We ran PBEsol on HgPb₂Sr₄ (R3̄m) and found that its bulk elastic modulus is 28 GPa.
When the Mn_Cu defect in lautite (AsCuS) (1/8 substitution) is calculated with HSE06, the electronic density of states near the Fermi level (within about 0.4 eV) is 0.084 states/eV per atom, the spin polarization near EF is -2.46 %, the net magnetic moment of the simulation cell (spin only) is 4.846 Bohr magnetons and the largest local spin magnetic moment μ_spin is 4.370 Bohr magnetons.
We ran EV93 on the (010) facet of Cd₂Cs₂OSe₂ (C2/m) (6.5 Å thick film) and found that its electron affinity (EA) is 2.25 eV.
We ran HSE06 on the Ti_Y defect in PtScY (P31m) (1/9 substitution) and found that its electronic density of states near the Fermi level (within about 0.4 eV) is 0.690 states/eV per atom.
When the Ir_Ru defect in La₅Ru₂ (P1̄) (1/8 substitution) is calculated with MACE-MPA-0 (machine-learned potential), the ΔE_sub is -1.02 eV.
We ran r2SCAN on the (100) facet of LaO₂ (Immm) (11.1 Å thick film) and found that its electron affinity (EA) is 1.92 eV.
When ScBi3Se6 (P21/m) is calculated with HSE06, the effective mass of electrons is 0.30 mₑ.
When the (0001) facet of In₃Ti₄ (P6₃/m) (11.8 Å thick film) is calculated with PET-OMat-S (machine-learned potential), the surface energy σ is 1.06 J/m^2.
When the S_Br defect in BrCl₅Cs₂Os (I4mm) (1/4 substitution) is calculated with r2SCAN (remark: doubtful: the cells may differ in a second way, such as a distortion that only some of them made, so their differences needn't come from the stated change), the electronic density of states near the Fermi level (within about 0.4 eV) is 0.267 states/eV per atom and the spin polarization near EF is -95.50 %.
We ran r2SCAN+D3(BJ) on Zr substituting for Ti in TiGeSe6 (P-1) (1 in 4) and found that its length of lattice vector a is 3.599 Å, its unit-cell parameter b is 6.892 Å, its cell parameter along the c axis is 16.19 Å, its average nearest-neighbor distance at the 8-coordinate dopant site is 2.726 Å and its change in cell volume per atom is 1.713 %.
When the (110) surface of Sr2Ca (I4/mmm) (11.6 Å film) is calculated with HSE06, the calculated electronic band gap is 0.00 eV.
When the (010) facet of AgBa₂In₂ (C2/m) (7.8 Å thick film) is calculated with PBEsol, the nearest-neighbor distance averaged over all atoms is 2.974 Å, the film thickness measured between the outermost atomic centers is 7.600 Å and the minimum nearest-neighbour distance is 2.748 Å.